Computed values

| compound | system | functional | remark | result |
|---|---|---|---|---|
| α-cristobalite SiO2(101) with 4.9 Q3 silanols (single Si-OH) per nm² | reaction O-Si(nPr)Cl2* + H → O-Si(nPr)Cl* + HCl (ligand's removal by a hydrogen atom; following O-H* + Si(nPr)Cl3 → O-Si(nPr)Cl2* + HCl; the grafted Si is bonded to one O of the surface), in-plane supercell area 1.63 nm² | r²SCAN+rVV10 | not checked against measurements | adsorption energy before reaction (negative if bound) -0.04 eV; reaction energy (from the separated reactants to the separated products) 0.41 eV; reaction energy (from the separated reactants to the adsorbed products, before desorption) 0.08 eV; desorption energy of the gaseous product 0.33 eV |
| stepped silicon (001)-(2×1) surface, rebonded SB edge structure, all other surface sites capped by H | reaction SiCl4(g) → SiCl3* + Cl* (dissociative adsorption) at the two atoms of the upper terrace's last dimer (bare Si and bare Si), in-plane supercell area 4.73 nm² | rev-vdW-DF2//r²SCAN+rVV10 | not checked against measurements | adsorption energy before reaction (negative if bound) -0.40 eV; reaction energy (from the separated reactants to the product) -2.34 eV |